Within HSE06, the Bi-As pair (Bi_Ge–As_Ge) in α-Ge (net spin 0 μB at charge +2 and 1 μB at charge +1) (remark: one charge is never the lowest (negative U); the pair isn't bound at some charges) is found to have a mass-weighted displacement ΔQ between the charge states (+2/+1) of 2.69 amu^½ Å and a largest displacement of an atom between the charge states (+2/+1) of 0.18 Å. Within HISS, a Si dangling bond (backed by two Si and one Ge, a model of the Pb1 centre) near the interface of SiO2 on pseudomorphic Si0.75Ge0.25(001) with the in-plane lattice constant of Si (1.0 Å into the Si0.75Ge0.25 from interface 1, total charge 0, reaction: Si• + H2S → Si-SH + H) (remark: one path at one site in one model; the bonds that change differ from those named; an end point may not be fully relaxed; not checked against measurements) is found to have an energy of the initial state relative to the neutral dangling bond alone and H2S in the gas of 0.28 eV, an energy of the transition state relative to the neutral dangling bond alone and H2S in the gas of 1.95 eV and an energy of the final state relative to the neutral dangling bond alone and H2S in the gas of 1.76 eV. An O atom (bonded to 3 Al at 1.72 to 1.88 Å and 1 Zn at 2.08 Å; 2.4 Å from the defect's centre; 2.0 Å into the amorphous Al2O3 from the interface) at an O vacancy (charge +2; 0.1 Å into the amorphous Al2O3 from the interface) in a stack of all-amorphous Al2O3-on-InGaZn4O7 stack was studied in HSE06 ΔSCF (remark: atoms' shifts narrowly missed their lab check; one small model of the interface; includes a wider rearrangement of the stack), where its core-level O 1s binding-energy shift (relative to the same atom without the defect) equals 0.39 eV. An O atom (bonded to 2 Ga and 1 Zn; to 2 Ga and 2 Zn without the defect; 2.38 Å from the defect) at interstitial H (charge +1; as a hydroxyl; nearest metals Zn at 2.3 Å, Ga at 2.3 Å, Zn at 2.4 Å, Ga at 2.6 Å and Ga at 2.6 Å) in a-GaZnO (Ga:Zn = 1:1) was studied in HSE06 on r²SCAN geometries (remark: such values missed their lab check; a learned potential made the glass), where its quadrupole coupling C_Q of ¹⁷O equals 3.68 MHz. Within r²SCAN, Hf on Al's site next to interstitial O in alpha-Al2O3 [R-3c] (charge +1) (remark: such values missed their lab check) is found to have an initial-state O 1s binding-energy shift from the perfect crystal (one atom 1.1 Å from the defect's centre) of 2.17 eV, an initial-state O 1s binding-energy shift from the perfect crystal (one atom 1.7 Å from the defect's centre) of 0.54 eV, an initial-state O 1s binding-energy shift from the perfect crystal (one atom 1.9 Å from the defect's centre) of 0.58 eV, an initial-state O 1s binding-energy shift from the perfect crystal (one atom 2.0 Å from the defect's centre) of 0.86 eV, an initial-state O 1s binding-energy shift from the perfect crystal (one atom 2.2 Å from the defect's centre) of 3.12 eV and an initial-state O 1s binding-energy shift from the perfect crystal (one atom 2.7 Å from the defect's centre) of 0.54 eV. Within r²SCAN+rVV10, a Si dangling bond (backed by three Si, a model of the Pb1 centre) near the interface of SiO2 on a Si(001) substrate (model #2) (1.1 Å into the Si from interface 2, total charge 0, reaction: Si• + H2 → Si-H + H) (remark: one path at one site in one model; the same calculation in HSE06 missed its lab check) is found to have a reaction energy from separated reactants to separated products of 1.32 eV. Within harmonic transition-state theory on RPBE//rev-vdW-DF2, the CO* → C* + O* step on the Si-terminated TaSi2(10-12) surface at an Si precoverage of 15.7 atoms per nm² (1.53 nm² cell) (remark: an adsorbed state may be short-lived; the layer has a lower arrangement that the search missed; the saddle has no imaginary mode on a rigid slab; the surface itself rearranges; the layer is metastable) is found to have a log10 of the forward rate constant in s⁻¹ (200 °C) of 1.4, a log10 of the forward rate constant in s⁻¹ (300 °C) of 3.2 and a log10 of the forward rate constant in s⁻¹ (400 °C) of 4.5. A C atom (in CH3; bonded to 3 H, and to Si of the surface) of reacted AlMe2Cl (split into CH3AlCl (on Ge and Si) and CH3 (on Si)) on (100)-oriented Si0.5Ge0.5 with a bare surface (tilted dimers, p(2×2) superstructure) (coverage 0.82 per nm²) was studied in PBEsol ΔSCF on r²SCAN+rVV10 geometries (remark: not checked against measurements; one random arrangement of the alloy; other products may be lower), where its core-level C 1s binding-energy shift (relative to C bonded to 3 H and Al in gaseous AlMe2Cl) equals -1.17 eV. N on the Ga site (N_Ga) in alpha-GaN (charge +3, Cs symmetry, local vibrational mode: the 2nd highest of 6) was studied in r²SCAN, where its isotope shift of the harmonic wavenumber (¹⁵N in place of ¹⁴N at the defect's N) equals -20.9 cm-1 and its isotope shift of the harmonic wavenumber (¹⁵N in place of ¹⁴N at an N 1.31 Å from the defect's N) equals -5.1 cm-1. Within DD-RSH-CAM, a F dopant on a S site (F_S) in stibnite Sb2S3 (on the 4c site with 3 Sb neighbours at a mean 2.75 Å) (remark: this method missed its lab check) is found to have a transition level above valence band (+1/-1) of 1.41 eV and a transition level below conduction band (+1/-1) of 0.40 eV. adsorbed N2H4 on Mo(321) with preadsorbed CO at 9.0 per nm² (1.11 nm² cell) was studied in rev-vdW-DF2 (remark: the layer rearranges into a lower form than its reference; the layer has a lower arrangement that the search missed; the search may have missed a lower arrangement of the layer), where its shortest bond from adsorbate N to surface Mo equals 2.29 Å, its N-H bond length within the adsorbate equals 1.03 Å and its N-N bond length within the adsorbate equals 1.47 Å. Within RPBE//r²SCAN+rVV10, the reaction H(g) + Cl* → HCl(g) (abstraction by a radical) at a surface Si atom on otherwise H-covered 4H-SiC(0001) (a neighbouring Si bears H, 0.98 nm² cell) (remark: not checked against measurements) is found to have an adsorption energy before reaction (negative if bound) of 0.03 eV, a reaction energy (from the separated reactants to the separated products) of -0.22 eV, a reaction energy (from the separated reactants to the adsorbed products, before desorption) of -0.17 eV and a desorption energy of the gaseous product of -0.05 eV. gaseous Si(CH2tBu)F3 (name: trifluoro(neopentyl)silane) was studied in G0W0@ωB97X-D3(BJ)//ωB97X-D3(BJ), where its binding energy of occupied level 13 (counted from the highest, with levels of like energy grouped) equals 16.3 eV, its binding energy of occupied level 14 (counted from the highest, with levels of like energy grouped) equals 16.5 eV, its binding energy of occupied level 15 (counted from the highest, with levels of like energy grouped) equals 17.1 eV, its binding energy of occupied level 16 (counted from the highest, with levels of like energy grouped) equals 18.0 eV, its binding energy of occupied level 17 (counted from the highest, with levels of like energy grouped) equals 18.5 eV and its binding energy of occupied level 18 (counted from the highest, with levels of like energy grouped) equals 19.9 eV. Vacancy-mediated migration of Co in ScAl [Pm-3m, no. 221] (on Sc's site, paired with a vacancy of Sc) was studied in PBEsol on r²SCAN geometries (remark: not checked against measurements; the whole cell distorts, so it may depend on the cell's size; activation energies built on it missed their lab check), where its migration barrier (in all three dimensions) equals 1.48 eV and its top of the highest hop in which the guest moves (above the lowest guest-vacancy pair) equals 1.52 eV. Within r²SCAN+rVV10, an S vacancy complexed with NH near the amorphous Al2O3/monolayer MoS2 interface (1.5 Å into the monolayer MoS2 from interface 1) (remark: one site in one model; one charge is only metastable; the passivant doesn't stay bonded at the defect; the same calculation in HSE06 missed its lab check) is found to have a transition level above valence band of monolayer MoS2 (+1/0) of -0.02 eV. The etch step *OH + *OH → *O + H2O(g) (H2O forming from OH and a neighbouring OH; once the site has reacted with 2 HF) on pristine (111) facet of bixbyite-phase In2O3 (1.78 nm² cell) was studied in r²SCAN+rVV10, where its change in the cell's outward dipole (at the transition state, from the surface before the step) equals -0.19 e Å, its highest occupied level of the slab (after the step, with any gaseous product gone, relative to vacuum) equals -6.74 eV, its lowest unoccupied level of the slab (after the step, with any gaseous product gone, relative to vacuum) equals -5.40 eV and its change in the cell's outward dipole (after the step, with any gaseous product gone, from the surface before the step) equals -0.46 e Å. SiH2Cl2* → SiHCl2* + H* on I-precovered, Si-terminated NbSi2(10-12) (5.2 I/nm²) (1.53 nm² cell) was studied in harmonic transition-state theory on rev-vdW-DF2 (remark: this method missed its lab check on clean surfaces' barriers; the layer rearranges into a higher form than its reference, and a lower one may exist; the barrier may be far too high, as the top wasn't joined to the reactant; no saddle, as the path falls straight to the products), where its log10 of the backward rate constant in s⁻¹ (300 °C, per site at unit coverages) equals 6.2. Within PBE0-D3(BJ)/SMD//B3LYP-D4 with no outer waters, the aqueous conversion of [Ag(C3H3O4)(H2O)2] (distorted T-shaped, singlet, ligand bound by 1 carboxyl O, protonated at carboxyl O) to [Ag(C3H3O4)(H2O)] (linear, singlet, ligand bound by 1 carboxyl O, protonated at carboxyl O) (balanced by liquid water; ligand, in any protonation state: malonate) (remark: not checked against measurements) is found to have a standard Gibbs energy change at 25 °C of -4.1 kJ/mol. Within harmonic transition-state theory on RPBE//rev-vdW-DF2, splitting of Al(CH3)3Cl* into co-products Al(CH3)2Cl* and CH3* on the (100) face of rhodium (remark: further bonds break past the saddle) is found to have a log10 of the forward rate constant in s⁻¹ (200 °C) of 10.8, a log10 of the forward rate constant in s⁻¹ (300 °C) of 11.1, a log10 of the forward rate constant in s⁻¹ (400 °C) of 11.4 and a log10 of the backward rate constant in s⁻¹ (300 °C, per site at unit coverages) of 4.9. Within DD-RSH-CAM, a C dopant on a Si site (C_Si) in alpha-Si3N4 [P31c, no. 159] (on the 6c site with 4 N neighbours at a mean 1.74 Å) is found to have a displacement of the C atom from the lattice site (charge +1) of 0.63 Å. Within r²SCAN, Co substituting for C at the 90° Shockley partial in C [Fd-3m, no. 227] (Burgers vector 1/6⟨112⟩, line along ⟨110⟩, glide plane (111), core structure: glide set, with the double-period reconstruction, one defect per 10.1 Å of line) (remark: this method missed its lab check in Si) is found to have a binding energy to the dislocation (positive if they attract, charge 0) of 2.97 eV, a binding energy to the dislocation (positive if they attract, charge +1) of 2.01 eV, a binding energy to the dislocation (positive if they attract, charge -1) of 3.72 eV and a binding energy to the dislocation (positive if they attract, charge -2) of 5.37 eV. Within r²SCAN+rVV10 on r²SCAN geometries, a single interstitial Ir atom in a-InGaZnO4 (charge -1, Fermi level at mid-gap, mean over cells' lowest sites) (remark: not checked against measurements; a learned potential made the glass; charge or spin leaves the guest in some cells) is found to have a solution energy (against bulk Ir) of 3.44 eV and a solution energy (against a free Ir atom) of -4.14 eV. Within harmonic transition-state theory on optB88-vdW//rev-vdW-DF2, the reaction Al(C2H5)3* + NiCl2* → Al(C2H5)3Cl* + NiCl* on the Al-terminated Ni2Al3(10-11) surface (remark: the same calculation in rev-vdW-DF2 missed its lab check on barriers; a reactant or product has no intact minimum; further bonds break past the saddle) is found to have a log10 of the backward rate constant in s⁻¹ (300 °C, per site at unit coverages) of 5.7. Within HSE06 ΔSCF, an N atom (bonded to 3 Si at 1.74 to 1.82 Å; 3.4 Å from the defect's centre; 0.7 Å into the amorphous Si3N4 from the interface) at an N vacancy (charge -1; 1.2 Å into the amorphous Si3N4 from the interface) in a stack of Si3N4 on (111) silicon (remark: atoms' shifts narrowly missed their lab check; one small model of the interface) is found to have a core-level N 1s binding-energy shift (relative to the same atom without the defect) of -0.86 eV. Vacancy-mediated migration of Zr in HfC [Fm-3m, no. 225] (on Hf's site, paired with a vacancy of Hf, rich limits set by the pure elements or spontaneous vacancies, ignoring other compounds) was studied in r²SCAN (remark: this method missed its lab check; a lower path may be missing; diffusion in real samples may be far faster), where its activation energy of diffusion with equilibrium vacancies (Hf-rich) equals 13.21 eV and its activation energy of diffusion with equilibrium vacancies (C-rich) equals 11.77 eV. An O atom (bonded to 3 Ga; 3.21 Å from the defect) at interstitial H (charge +1; as a hydroxyl; nearest metals Zn at 2.4 Å, Ga at 2.6 Å, In at 2.7 Å, Ga at 2.9 Å and Ga at 3.3 Å) in amorphous oxide with a metal composition of In:Ga:Zn = 1:4:1 was studied in HSE06 on r²SCAN geometries (remark: such values missed their lab check; a learned potential made the glass), where its quadrupole coupling C_Q of ¹⁷O equals 5.74 MHz. CdTe (F-43m) with Li replacing 3.12% of the Cd atoms (4.5×10²⁰ cm⁻³) (periodic array of neutral dopants, at the undoped r2SCAN+rVV10 lattice, no spin-orbit coupling) was studied in TASK on r²SCAN geometries (remark: the same calculation in HSE06 missed its lab check), where its rise of the absorption edge equals 0.302 eV, its optical effective mass of the holes equals 0.641 m_e and its unscreened plasma energy equals 0.985 eV. A C atom (in C5H7O2; bonded to 3 H and C; 2.8 Å above the adsorbate-free surface's top heavy atom) of reacted acetylacetone (enol) (split into C5H7O2 (on Ga) and H (on O)) on (010)-oriented β-Ga2O3 with a hydroxylated surface (terminal OH: 5.8 × 10¹⁴ cm⁻², bridging OH: 5.8 × 10¹⁴ cm⁻²) (coverage 0.73 per nm²) was studied in PBEsol ΔSCF on r²SCAN+rVV10 geometries (remark: its lab check passed, but had no case like this; other products may be lower), where its core-level C 1s binding energy (from the vacuum level of the adsorbate-free surface, calibrated to one measured line) equals 290.57 eV. An As dopant on an O site (As_O) in wurtzite ZnO [P63mc, no. 186] (net spin 1 μB at charge 0 and 0 μB at charge -1) was studied in DD-r²SCAN (remark: such barriers missed their lab check, and real ones can be far lower), where its classical capture barrier from the configuration-coordinate curves (electron capture at charge 0) equals 0.03 eV, its Marcus capture barrier (electron capture at charge 0) equals 0.03 eV and its Marcus capture barrier (hole capture at charge -1) equals 1.19 eV. gaseous PtF5I was studied in ωB97M-V//ωB97X-D3(BJ) (remark: the singlet is spin-contaminated, so the true gap may be twice this; strong spin-orbit coupling is left out), where its energy of the singlet relative to the triplet equals 0.8 kJ/mol. Within r²SCAN+rVV10, CoCp2 adsorbed on bare AlN(10-10) (coverage 1.08 per nm², intact) (remark: partly dissociated, with a bond stretched by over 18%; at best metastable, as a reacted form is lower in r2SCAN+rVV10) is found to have a shortest bond from adsorbate Co to surface Al of 2.75 Å, a shortest bond from adsorbate C to surface N of 1.55 Å, a largest change in Co-C bond length on adsorption of 2.103 Å and a largest change in C-C bond length on adsorption of 0.142 Å. Within ωB97M-V//ωB97X-D3(BJ), gaseous Sn(Me-amd)2 (name: bis(N,N'-dimethylacetamidinato)tin) (remark: not checked against measurements; the ion is at best metastable) is found to have an anion vertical detachment energy (the anion is rearranged) of 1.66 eV.